Crystal	Symmetry	Case	Functional	Remark	Surface energy [J/m²]
(100) Al₈W₃ surface	C2/m, #12	film thickness 4.5 Å	r2SCAN	-	2.25
(101̄1) Al₂Ag₅ surface	R3̄m, #166	film thickness 10.0 Å	SevenNet-0 (machine-learned potential)	doubtful: the cells may differ in a second way, such as a distortion that only some of them made, so their differences needn't come from the stated change	0.78
(100) Ag₃W₅ surface	Immm, #71	film thickness 6.7 Å	EAM (force field)	doubtful: the cells may differ in a second way, such as a distortion that only some of them made, so their differences needn't come from the stated change	1.84
(001) TiSe₂ surface	Fd3̄m, #227	film thickness 10.0 Å	optB88-vdW	doubtful: it includes the strain energy of another functional's geometry	0.53
(100) LaBaNO surface	Pca2₁, #29	film thickness 11.1 Å	rVV10	doubtful: it includes the strain energy of another functional's geometry	0.79
Ta3Mo5	I4/mmm	(100) surface, 11.2 Å film	PBEsol	-	3.07
Nb5S4	I4/m	(101) surface, 6.2 Å film	HSE06	doubtful: it includes the strain energy of another functional's geometry	1.50
GdCuGe	P63/mmc	(11-20) surface, 4.2 Å film	HSE06	doubtful: it includes the strain energy of another functional's geometry	1.38
(112̄0) SnTa₄C₂P surface	P6̄m2, #187	film thickness 8.1 Å	WC	doubtful: it includes the strain energy of another functional's geometry	2.66
(101̄1) Cu₂Sb₃ surface	R3̄c, #167	film thickness 14.0 Å	MACE-MPA-0 (machine-learned potential)	-	0.39
Ba2AuO2I	R-3m	(11-20) surface, 6.5 Å film	PBEsol	-	0.45
(010) ordered Hg₀.₄Zn₀.₆S₀.₈Se₀.₂ surface	Cm, #8	film thickness 7.9 Å	r2SCAN	-	0.35
LiCaBi	Pnma	(010) surface, 11.7 Å film	PBEsol	-	0.72
(101̄0) Ni₃SrGe₂ surface	P6₃/mmc, #194	film thickness 10.4 Å	HSE06	doubtful: it includes the strain energy of another functional's geometry	1.62
(100) In₂AuNi₂ surface	P4/mbm, #127	film thickness 6.9 Å	PET-OMat-S (machine-learned potential)	-	1.25
(100) Hg₄PbSe₅ surface	Imm2, #44	film thickness 4.4 Å	PET-MAD-S 1.6 (machine-learned potential)	-	0.17
(100) ordered In₀.₂Ga₀.₂Al₀.₆P surface	Imm2, #44	film thickness 7.8 Å	LDA	doubtful: it includes the strain energy of another functional's geometry	1.00
(101̄0) Zn₅Au surface	P6̄2m, #189	film thickness 16.5 Å	vdW-DF2	doubtful: it includes the strain energy of another functional's geometry	0.52
(101̄0) Al₃Pd₂RhHf₃ surface	P6̄2m, #189	film thickness 12.4 Å	mBEEF	doubtful: it includes the strain energy of another functional's geometry	2.00
(101) Sn₂Cu₄Sr surface	I4/mcm, #140	film thickness 11.2 Å	HSE06	doubtful: it includes the strain energy of another functional's geometry	0.94
VWAl	P3m1	(11-20) surface, 6.5 Å film	vdW-DF-C09	doubtful: it includes the strain energy of another functional's geometry	2.97
(100) Sr₃SiO surface	Pnma, #62	film thickness 7.1 Å	SevenNet-l3i5+D3(BJ) (machine-learned potential)	-	0.56
(110) AgAuSb surface	F4̄3m, #216	film thickness 13.6 Å	r2SCAN	-	0.51
(001) Pd₅V₂ surface	C2/c, #15	film thickness 10.5 Å	MEAM (force field)	-	2.28